first transition state in the aqueous cleavage of the Si-N bond of Si(NH2)2(OH)-NHSiH3 (a cluster model of silicon nitride) by F⁻ with NH4⁺, 3 further explicit waters, etchant at 1 mol/L, its parts already together, associative path; at this point: Si-F forms
functional: ωB97M-V/SMD//B3LYP-D4
Si-N Wiberg bond order (bond to the leaving group): 0.77
intrinsic atomic orbital charge on the central Si: 1.79 e
intrinsic atomic orbital charge on the leaving N: -1.19 e
Si-F Wiberg bond order (forming bond): 0.13

the first transition state in the aqueous cleavage of the Si-N bond of SiH(NH2)2-NHSiH3 (a cluster model of hydrogen-rich nitride or polysilazane) by HF2⁻, 3 further explicit waters, etchant at 1 mol/L, associative path; at this point: Si-F forms
functional: ωB97M-V/SMD//B3LYP-D4
Si-N Wiberg bond order (bond to the leaving group): 0.82
intrinsic atomic orbital charge on the central Si: 1.52 e
intrinsic atomic orbital charge on the leaving N: -1.18 e
Si-F Wiberg bond order (forming bond): 0.12

third transition state in the aqueous cleavage of the Si-N bond of Si(NH2)2F-N(SiH3)2 (a cluster model of silicon nitride) by water, 3 further explicit waters, in pure water, associative path; at this point: H transfer
functional: ωB97M-V/SMD//B3LYP-D4
Si-N Wiberg bond order (bond to the leaving group): 0.67
intrinsic atomic orbital charge on the central Si: 1.83 e
intrinsic atomic orbital charge on the leaving N: -1.34 e

transition state of the second step of aqueous silicon–nitrogen bond cleavage by H2PO4⁻ in the silicon nitride model compound Si(NHSiH3)2F–NHSiH3, 3 further explicit waters, etchant at 1 mol/L, associative path; at this point: H transfer
functional: ωB97M-V/SMD//B3LYP-D4
Si-N Wiberg bond order (bond to the leaving group): 0.61
intrinsic atomic orbital charge on the central Si: 1.78 e
intrinsic atomic orbital charge on the leaving N: -1.10 e

sixth intermediate in the aqueous cleavage of the Si-N bond of Si(NHSiH3)2(OH)-NHSiH3 (a cluster model of silicon nitride) by HF with H3PO4, 3 further explicit waters, etchant at 1 mol/L, its parts already together, associative path; at this point: adduct
functional: ωB97M-V/SMD//B3LYP-D4
Si-N Wiberg bond order (bond to the leaving group): 0.44
intrinsic atomic orbital charge on the central Si: 1.81 e
intrinsic atomic orbital charge on the leaving N: -0.93 e
Si-F Wiberg bond order (new bond): 0.48

the second transition state in the aqueous cleavage of the Si-N bond of Si(OH)3-NHSiH3 (a cluster model of silicon nitride) by H2SO4, 3 further explicit waters, etchant at 1 mol/L, its parts already together, associative path; at this point: Si-N breaks
functional: ωB97M-V/SMD//B3LYP-D4
Si-N Wiberg bond order (bond to the leaving group): 0.16
intrinsic atomic orbital charge on the central Si: 1.90 e
intrinsic atomic orbital charge on the leaving N: -0.99 e

fourth intermediate in the aqueous cleavage of the Si-N bond of Si(NH2)3-NHSiH3 (a cluster model of silicon nitride) by water (helped by NH4⁺), 3 further explicit waters, etchant at 1 mol/L, associative path; at this point: adduct
functional: ωB97M-V/SMD//B3LYP-D4
Si-N Wiberg bond order (bond to the leaving group): 0.52
intrinsic atomic orbital charge on the central Si: 1.72 e
intrinsic atomic orbital charge on the leaving N: -0.98 e
Si-O Wiberg bond order (new bond): 0.96

the third transition state in the aqueous cleavage of the Si-N bond of Si(NHSiH3)3-NH2 (a cluster model of silicon nitride) by H3PO4, 3 further explicit waters, etchant at 1 mol/L, associative path; at this point: Si-N breaks
functional: ωB97M-V/SMD//B3LYP-D4
Si-N Wiberg bond order (bond to the leaving group): 0.10
intrinsic atomic orbital charge on the central Si: 1.79 e
intrinsic atomic orbital charge on the leaving N: -0.85 e

fourth intermediate in the aqueous cleavage of the Si-N bond of Si(NHSiH3)2(OH)-NHSiH3 (a cluster model of silicon nitride) by water (helped by H3PO4), 3 further explicit waters, etchant at 1 mol/L, associative path; at this point: adduct
functional: ωB97M-V/SMD//B3LYP-D4
Si-N Wiberg bond order (bond to the leaving group): 0.41
intrinsic atomic orbital charge on the central Si: 1.73 e
intrinsic atomic orbital charge on the leaving N: -0.92 e

the first transition state in the aqueous cleavage of the Si-N bond of Si(NHSiH3)2(OH)-NHSiH3 (a cluster model of silicon nitride) by water (helped by H2SO4), 3 further explicit waters, etchant at 1 mol/L, its parts already together, associative path; at this point: Si-O forms
functional: ωB97M-V/SMD//B3LYP-D4
Si-N Wiberg bond order (bond to the leaving group): 0.53
intrinsic atomic orbital charge on the central Si: 1.78 e
intrinsic atomic orbital charge on the leaving N: -0.95 e
Si-O Wiberg bond order (forming bond): 0.11

first transition state in the aqueous cleavage of the Si-N bond of Si(NH2)3-NHSiH3 (a cluster model of silicon nitride) by HF with H3PO4, 3 further explicit waters, etchant at 1 mol/L, its parts already together, associative path; at this point: Si-F forms
functional: ωB97M-V/SMD//B3LYP-D4
remark: the vibrations don't confirm a saddle
Si-N Wiberg bond order (bond to the leaving group): 0.89
intrinsic atomic orbital charge on the central Si: 1.80 e
intrinsic atomic orbital charge on the leaving N: -1.17 e
Si-F Wiberg bond order (forming bond): 0.08

the first transition state in the aqueous cleavage of the Si-N bond of Si(OH)3-NHSi(CH3)3 (a cluster model of SiCN) by HF, 3 further explicit waters, etchant at 1 mol/L, associative path; at this point: Si-F forms
functional: ωB97M-V/SMD//B3LYP-D4
Si-N Wiberg bond order (bond to the leaving group): 0.52
intrinsic atomic orbital charge on the central Si: 1.88 e
intrinsic atomic orbital charge on the leaving N: -0.93 e
Si-F Wiberg bond order (forming bond): 0.19

fourth intermediate in the aqueous cleavage of the Si-N bond of Si(NH2)2F-NH2 (a cluster model of silicon nitride) by F⁻, 3 further explicit waters, etchant at 1 mol/L, associative path; at this point: adduct
functional: ωB97M-V/SMD//B3LYP-D4
Si-N Wiberg bond order (bond to the leaving group): 0.39
intrinsic atomic orbital charge on the central Si: 1.82 e
intrinsic atomic orbital charge on the leaving N: -0.75 e
Si-O Wiberg bond order (new bond): 0.59

silicon nitride cluster model Si(NH2)3-NHSiH3 in the second intermediate state of its Si–N bond-breaking reaction with H3PO4 in water, 3 further explicit waters, etchant at 1 mol/L, associative path; at this point: adduct
functional: ωB97M-V/SMD//B3LYP-D4
Si-N Wiberg bond order (bond to the leaving group): 0.79
intrinsic atomic orbital charge on the central Si: 1.74 e
intrinsic atomic orbital charge on the leaving N: -1.18 e
Si-O Wiberg bond order (new bond): 0.64

first transition state in the aqueous cleavage of the Si-N bond of Si(NH2)2F-NHSiH3 (a cluster model of silicon nitride) by acid hydrolysis with H3O⁺, 1 further explicit water, etchant at 1 mol/L, associative path; at this point: Si-O forms
functional: ωB97M-V/SMD//B3LYP-D4
Si-N Wiberg bond order (bond to the leaving group): 0.84
intrinsic atomic orbital charge on the central Si: 1.90 e
intrinsic atomic orbital charge on the leaving N: -1.20 e
Si-O Wiberg bond order (forming bond): 0.06

the third transition state in the aqueous cleavage of the Si-N bond of Si(NH2)2(OH)-NHSiH3 (a cluster model of silicon nitride) by H2F3⁻, 3 further explicit waters, etchant at 1 mol/L, associative path; at this point: Si-F forms
functional: ωB97M-V/SMD//B3LYP-D4
Si-N Wiberg bond order (bond to the leaving group): 0.73
intrinsic atomic orbital charge on the central Si: 1.85 e
intrinsic atomic orbital charge on the leaving N: -1.21 e
Si-F Wiberg bond order (forming bond): 0.10

fourth transition state in the aqueous cleavage of the Si-N bond of Si(NH2)3-NH2 (a cluster model of silicon nitride) by HF with acetic acid, 3 further explicit waters, etchant at 1 mol/L, its parts already together, associative path; at this point: H transfer
functional: ωB97M-V/SMD//B3LYP-D4
Si-N Wiberg bond order (bond to the leaving group): 0.45
intrinsic atomic orbital charge on the central Si: 1.76 e
intrinsic atomic orbital charge on the leaving N: -0.76 e

second transition state in the aqueous cleavage of the Si-N bond of Si(OH)F2-NHSiH3 (a cluster model of silicon nitride) by HF with H3O⁺, 3 further explicit waters, etchant at 1 mol/L, its parts already together, associative path; at this point: 2 H transfers
functional: ωB97M-V/SMD//B3LYP-D4
Si-N Wiberg bond order (bond to the leaving group): 0.64
intrinsic atomic orbital charge on the central Si: 2.01 e
intrinsic atomic orbital charge on the leaving N: -1.09 e

first intermediate of Si-N bond cleavage by OH⁻ in the silicon nitride cluster model Si(OH)2F-NHSiH3 in aqueous solution, 3 further explicit waters, etchant at 1 mol/L, associative path; at this point: adduct
functional: ωB97M-V/SMD//B3LYP-D4
Si-N Wiberg bond order (bond to the leaving group): 0.70
intrinsic atomic orbital charge on the central Si: 1.86 e
intrinsic atomic orbital charge on the leaving N: -1.18 e

second TS of H3PO4-promoted hydrolytic Si–N bond scission in aqueous Si(NH2)(OH)2-NH2 (a molecular model of silicon nitride), 3 further explicit waters, etchant at 1 mol/L, associative path; at this point: H transfer
functional: ωB97M-V/SMD//B3LYP-D4
Si-N Wiberg bond order (bond to the leaving group): 0.42
intrinsic atomic orbital charge on the central Si: 1.83 e
intrinsic atomic orbital charge on the leaving N: -0.77 e

third transition state in the aqueous cleavage of the Si-N bond of Si(SiH3)(NH2)2-NHSiH3 (a cluster model of silicon-rich nitride) by H3PO4, 3 further explicit waters, etchant at 1 mol/L, associative path; at this point: 3 H transfers
functional: ωB97M-V/SMD//B3LYP-D4
Si-N Wiberg bond order (bond to the leaving group): 0.66
intrinsic atomic orbital charge on the central Si: 1.35 e
intrinsic atomic orbital charge on the leaving N: -1.07 e

the second transition state in the aqueous cleavage of the Si-N bond of Si(NH2)2F-NHSiH3 (a cluster model of silicon nitride) by HF, 1 further explicit water, etchant at 1 mol/L, associative path; at this point: 2 H transfers
functional: ωB97M-V/SMD//B3LYP-D4
Si-N Wiberg bond order (bond to the leaving group): 0.54
intrinsic atomic orbital charge on the central Si: 1.88 e
intrinsic atomic orbital charge on the leaving N: -1.00 e

first transition state in the aqueous cleavage of the Si-N bond of SiH-NH at a corner of the cage Si4(NH)6, whose other corners bear H (a cluster model of silicon nitride) by F⁻, 3 further explicit waters, etchant at 1 mol/L, associative path; at this point: Si-F forms
functional: ωB97M-V/SMD//B3LYP-D4
Si-N Wiberg bond order (bond to the leaving group): 0.73
intrinsic atomic orbital charge on the central Si: 1.46 e
intrinsic atomic orbital charge on the leaving N: -1.17 e
Si-F Wiberg bond order (forming bond): 0.14

sixth transition state in the aqueous cleavage of the Si-N bond of Si(NH2)2F-NHSiH3 (a cluster model of silicon nitride) by water, 4 further explicit waters, in pure water, associative path; at this point: Si-N breaks
functional: ωB97M-V/SMD//B3LYP-D4
Si-N Wiberg bond order (bond to the leaving group): 0.16
intrinsic atomic orbital charge on the central Si: 1.84 e
intrinsic atomic orbital charge on the leaving N: -0.99 e

second intermediate (INT2) in Si-N bond cleavage by HF2⁻(aq) in silicon nitride represented by the cluster Si(OH)3-NHSiH3, 3 further explicit waters, etchant at 1 mol/L, associative path; at this point: adduct
functional: ωB97M-V/SMD//B3LYP-D4
Si-N Wiberg bond order (bond to the leaving group): 0.41
intrinsic atomic orbital charge on the central Si: 1.90 e
intrinsic atomic orbital charge on the leaving N: -0.95 e
Si-F Wiberg bond order (new bond): 0.51

first intermediate in the aqueous cleavage of the Si-N bond of Si(NH2)3-NH2 (a cluster model of silicon nitride) by HO2⁻ (keeping its O-O bond), 3 further explicit waters, etchant at 1 mol/L, associative path; at this point: adduct
functional: ωB97M-V/SMD//B3LYP-D4
Si-N Wiberg bond order (bond to the leaving group): 0.72
intrinsic atomic orbital charge on the central Si: 1.69 e
intrinsic atomic orbital charge on the leaving N: -1.04 e
Si-O Wiberg bond order (new bond): 0.44

second transition state in the aqueous cleavage of the Si-N bond of Si(NH2)(OH)2-NH2 (a cluster model of silicon nitride) by HF with H3O⁺, 3 further explicit waters, etchant at 1 mol/L, its parts already together, associative path; at this point: 2 H transfers
functional: ωB97M-V/SMD//B3LYP-D4
Si-N Wiberg bond order (bond to the leaving group): 0.54
intrinsic atomic orbital charge on the central Si: 1.86 e
intrinsic atomic orbital charge on the leaving N: -0.80 e

intermediate IM1 of aqueous-phase Si–N cleavage by HF in the Si3N4 model cluster Si(NH2)3-NHSi(OH)3, 3 further explicit waters, etchant at 1 mol/L, associative path; at this point: adduct
functional: ωB97M-V/SMD//B3LYP-D4
Si-N Wiberg bond order (bond to the leaving group): 0.73
intrinsic atomic orbital charge on the central Si: 1.78 e
intrinsic atomic orbital charge on the leaving N: -1.21 e
Si-F Wiberg bond order (new bond): 0.48

the first transition state in the aqueous cleavage of the Si-N bond of Si(NH2)3-N(CH3)2 (a cluster model of SiCN) by HF, 3 further explicit waters, etchant at 1 mol/L, associative path; at this point: Si-F forms
functional: ωB97M-V/SMD//B3LYP-D4
Si-N Wiberg bond order (bond to the leaving group): 0.48
intrinsic atomic orbital charge on the central Si: 1.73 e
intrinsic atomic orbital charge on the leaving N: -0.49 e
Si-F Wiberg bond order (forming bond): 0.18

seventh intermediate in the aqueous cleavage of the Si-N bond of Si(NH2)2F-NHSiH3 (a cluster model of silicon nitride) by F⁻, 6 further explicit waters, etchant at 1 mol/L, associative path; at this point: adduct
functional: ωB97M-V/SMD//B3LYP-D4
Si-N Wiberg bond order (bond to the leaving group): 0.43
intrinsic atomic orbital charge on the central Si: 1.83 e
intrinsic atomic orbital charge on the leaving N: -0.96 e
Si-O Wiberg bond order (new bond): 0.76

fourth intermediate in the aqueous cleavage of the Si-N bond of Si(NH2)F2-N(SiH3)2 (a cluster model of silicon nitride) by HF2⁻, 3 further explicit waters, etchant at 1 mol/L, associative path; at this point: adduct
functional: ωB97M-V/SMD//B3LYP-D4
Si-N Wiberg bond order (bond to the leaving group): 0.60
intrinsic atomic orbital charge on the central Si: 1.88 e
intrinsic atomic orbital charge on the leaving N: -1.33 e
Si-O Wiberg bond order (new bond): 0.53

second saddle point on the pathway for aqueous-phase Si–N cleavage by HF in a Si(NH2)F2–NH2 cluster representing silicon nitride, 3 further explicit waters, etchant at 1 mol/L, associative path; at this point: 2 H transfers
functional: ωB97M-V/SMD//B3LYP-D4
Si-N Wiberg bond order (bond to the leaving group): 0.84
intrinsic atomic orbital charge on the central Si: 1.93 e
intrinsic atomic orbital charge on the leaving N: -1.03 e